Calculated properties

| Formula | Space group | System | Functional | Remark | Substitution energy E_sub [eV] |
|---|---|---|---|---|---|
| Sr₃ZnN | R3̄m | point defect Al_Zn, 1 in 7 | DFT (PBEsol) | - | -0.12 |
| HfTi₅N₄O₆ | Cm | point defect Si_N (site 1 of 4), 1 in 12 | DFT (r2SCAN) | - | 6.02 |
| CaZnIn₅ | P4/mmm | point defect Au_Zn, 1 in 4 | hybrid DFT (HSE06) | - | -0.72 |
| zirconium tungstate | Pmn2₁ | point defect Ta_Zr, 1 in 4 | DFT (r2SCAN) | - | 2.81 |
| In₄Sn₅ | I4/mmm | point defect Ga_Sn (next to 8 In and 4 Sn), 1 in 15 | PET-OMAD-S (machine-learned potential) | - | 0.19 |
| RbKNaSb | P3̄m1 | point defect Bi_Sb, 1 in 8 | DFT (r2SCAN) | - | 0.22 |
| LaRu₂Ga₃ | P6/mmm | point defect Ge_Ga, 1 in 18 | PET-MAD-S 1.6 (machine-learned potential) | - | 0.12 |
| AgHg₂InS₄ | Cm | point defect Al_Hg (site 1 of 2), 1 in 8 | PET-OMat-S (machine-learned potential) | - | -1.90 |
| TaWSSe₃ | Cm | point defect P_Se (site 1 of 6), 1 in 12 | SevenNet-l3i5 (machine-learned potential) | doubtful: it includes the strain energy of another functional's geometry | 0.79 |
| Ag2Bi2O2SSe | P4mm | P substituting for Se, 1 in 4 | r2SCAN+D3(BJ) | - | 1.90 |
| Sn₃Ge₃Se₂Te₄ | P1 | point defect Ga_Ge (site 3 of 3), 1 in 6 | optB88-vdW | doubtful: it includes the strain energy of another functional's geometry | -0.08 |
| Ga₃Al₃N₂P₄ | Pm | point defect Pb_Ga (next to 3 N), 1 in 6 | hybrid DFT (HSE06) | doubtful: it includes the strain energy of another functional's geometry | 2.30 |
| Y3NiIn2Ga3 | P31m | Zn substituting for Ga, 1 in 9 | DFT (PBEsol) | - | 0.34 |
| GaAlBi₂ | R3m | point defect Te_Bi (next to 3 Al and 1 Ga), 1 in 14 | PET-OMat-S (machine-learned potential) | - | -0.67 |
| Cd₂HgSe₂Te | Imm2 | point defect S_Te, 1 in 5 | DFT (r2SCAN) | - | -0.32 |
| CuInSi₂O₆ | R3 | point defect Sb_Si (site 1 of 2), 1 in 8 | DFT (LDA) | doubtful: it includes the strain energy of another functional's geometry | 5.56 |